{"formula": "AuInSe2", "sg": "R-3m", "xc": "DFT (r2SCAN)", "volume [Å³/atom]": 28}